Simulation summary

## In$_{2}$ZnGeN$_{4}$ (space group I$\bar{4}$2m, no. 121)
r²SCAN results
rms displacement at 298 K (Zn, c): 0.078 Å
rms displacement at 298 K (Zn, perpendicular to c): 0.076 Å
rms displacement at 298 K (In, c): 0.068 Å
rms displacement at 298 K (In, perpendicular to c): 0.067 Å
rms displacement at 298 K (Ge, c): 0.057 Å
rms displacement at 298 K (Ge, perpendicular to c): 0.060 Å

## ordered Mg$_{0.25}$Zn$_{0.75}$WO$_{4}$ (space group P2, no. 3)
r²SCAN results
elastic constant (C11): 298 GPa
elastic constant (C12): 119 GPa
elastic constant (C13): 116 GPa
elastic constant (C22): 221 GPa
elastic constant (C23): 104 GPa
elastic constant (C33): 246 GPa